Computed values

When Ag on Al's site in wurtzite AlN [P63mc] (charge -1, spin 1/2, about C3v symmetry, nucleus: N with 4 Al at 1.88 to 1.91 Å, 2.9 Å from the atom with the most spin, mean of 3 alike) is calculated with PBEsol on HSE06 geometries, the isotropic hyperfine parameter A_iso of ¹⁴N is 2.15 MHz, the axial part b of the ¹⁴N hyperfine interaction (A∥ = a_iso + 2b) is 1.15 MHz, the ¹⁴N nuclear quadrupole coupling constant is 0.08 MHz and the spin density integrated over the atom's Voronoi cell is 0.021 electrons.